Computed values

| formula | space group | functional | calculated minimum direct band gap [eV] |
|---|---|---|---|
| Cs₂F₆Zr | P3̄m1, No. 164 | HSE06 | 9.154 |